Formula  Space group  System  Functional  Remark  Result
tetragonal Al3CoRu2  P4/mmm  neutral missing aluminum atom (8-fold site), 24-atom cell  HSE06 hybrid DFT  -  density of electronic states g(E) within roughly 0.4 eV on either side of the Fermi level 0.531 states/eV per atom
monoclinic SnGe9  Cm  indium dopant on a germanium site (site 4 of 5), 1 in 27  DFT (PBEsol)  -  density of electronic states g(E) within roughly 0.4 eV on either side of the Fermi level 0.140 states/eV per atom
tetragonal Mo8Ta  I4/mmm  -  HISS  -  density of electronic states g(E) within roughly 0.4 eV on either side of the Fermi level 0.399 states/eV per atom
tetragonal Ga8RuU2  P4/mmm  indium dopant on a gallium site (site 2 of 3), 6.25% In  DFT (PBEsol)  not the ground state  density of electronic states g(E) within roughly 0.4 eV on either side of the Fermi level 1.196 states/eV per atom; spin polarization near E_F 37.06 %; largest local magnetic moment (spin contribution) 1.515 μB
Hf4GaGeC2  P-6m2  Cl substituting for C, 1 in 8  r2SCAN meta-GGA  -  density of electronic states g(E) within roughly 0.4 eV on either side of the Fermi level 0.339 states/eV per atom
HfZr2MoC4  P-1  -  optB88-vdW  -  density of electronic states g(E) within roughly 0.4 eV on either side of the Fermi level 0.338 states/eV per atom
orthorhombic In3CuAu12  Amm2  -  r2SCAN+SOC  -  density of electronic states g(E) within roughly 0.4 eV on either side of the Fermi level 0.303 states/eV per atom
monoclinic HfSi (hafnium monosilicide)  C2/c  -  DFT (PBEsol)  -  density of electronic states g(E) within roughly 0.4 eV on either side of the Fermi level 0.299 states/eV per atom; modulus of rigidity (Hill average) 101.2 GPa; Young's modulus (Voigt–Reuss–Hill average) 251.0 GPa; Poisson's ratio (Hill) 0.240; longitudinal acoustic velocity (polycrystalline average) 5.357 km/s; transverse elastic wave velocity in the polycrystal 3.131 km/s
rhombohedral AlMo4W2Ti  R-3m  tantalum dopant on a molybdenum site (next to 1 Al, 3 Ti and 4 W), 1 in 16  MS-B86bl  -  density of electronic states g(E) within roughly 0.4 eV on either side of the Fermi level 0.790 states/eV per atom
LaRu2In2B  P4/mmm  C substituting for B, 1 in 4  r2SCAN+SOC  -  density of electronic states g(E) within roughly 0.4 eV on either side of the Fermi level 0.377 states/eV per atom
rhombohedral Co3Fe4Mn  R-3m  -  r2SCAN-L  -  density of electronic states g(E) within roughly 0.4 eV on either side of the Fermi level 0.589 states/eV per atom; spin polarization near E_F 12.49 %; largest local magnetic moment (spin contribution) 2.998 μB
tetragonal Co2Fe3  I4/mmm  neutral cobalt-on-iron antisite defect (next to 8 Co), 25-atom cell  DFT (PBEsol)  -  density of electronic states g(E) within roughly 0.4 eV on either side of the Fermi level 0.821 states/eV per atom; spin polarization near E_F -50.89 %; total spin magnetic moment of the cell 55.51 μB; largest local magnetic moment (spin contribution) 2.706 μB